DFT results

- MgAuSb (space group P63/mmc): r2SCAN meta-GGA density of states within about 0.2 eV of the Fermi level 0.203 states/eV per atom
- tetragonal GaIn3As3P (space group #123), biaxially strained by +2.4% in the (001) plane, cell otherwise fixed: DFT (PBEsol) density of states within about 0.2 eV of the Fermi level 0.578 states/eV per atom, energy relative to the unstrained cell 13.30 meV/atom, mean in-plane stress, positive in tension 3.993 GPa
- tetragonal Al6CuPtRu (space group #99): BLYP density of states within about 0.2 eV of the Fermi level 0.386 states/eV per atom
- orthorhombic PdCoFe2 (space group #65), under biaxial strain of +1.5% in the (001) plane: DFT (PBEsol) density of states within about 0.2 eV of the Fermi level 0.741 states/eV per atom, spin polarisation near the Fermi level -59.10 %, largest spin moment on one atom 2.824 μB, mean in-plane stress, positive in tension 4.678 GPa
- tetragonal In4CdPd (space group #123): r2SCAN meta-GGA density of states within about 0.2 eV of the Fermi level 0.341 states/eV per atom
- orthorhombic Pd2Ni2Pt4Zn (space group #44), in the unit cell of MgPt4Ni2Pd2: DFT (PBEsol) density of states within about 0.2 eV of the Fermi level 1.249 states/eV per atom, spin polarisation near the Fermi level -19.44 %, largest spin moment on one atom 0.443 μB
- rhombohedral LaFeO3 (space group R-3c), +2% uniaxial strain along [11-20]: r2SCAN meta-GGA (remark: doubtful: the cells may differ in a second way, such as a distortion that only some of them made, so their differences needn't come from the stated change) density of states within about 0.2 eV of the Fermi level 0.144 states/eV per atom, spin polarisation near the Fermi level -15.31 %, energy relative to the unstrained cell 2.434 meV/atom
- tetragonal SnGaYSi (space group #123), in the unit cell of YGaSiGe: WC density of states within about 0.2 eV of the Fermi level 0.448 states/eV per atom
- tetragonal Ir2YGeP (space group #107): DFT-LDA density of states within about 0.2 eV of the Fermi level 0.367 states/eV per atom
- Hf3Nb3Pt2 (space group Pmm2), -3% uniaxial strain along [010]: HSE06 hybrid DFT density of states within about 0.2 eV of the Fermi level 0.389 states/eV per atom, energy relative to the unstrained cell 17.00 meV/atom, uniaxial stress, positive in tension -10.21 GPa
- Sr2HfTiSe6 (space group P4mm), at 1 GPa: r2SCAN meta-GGA density of states within about 0.2 eV of the Fermi level 0.138 states/eV per atom
- 3R-niobium disulfide: GFN1-xTB (tight binding) (remark: doubtful: it relaxed to a cell whose proportions differ from the given one's by over 8%) density of states within about 0.2 eV of the Fermi level 1.400 states/eV per atom, mean Fermi velocity 1.161 10⁵ m/s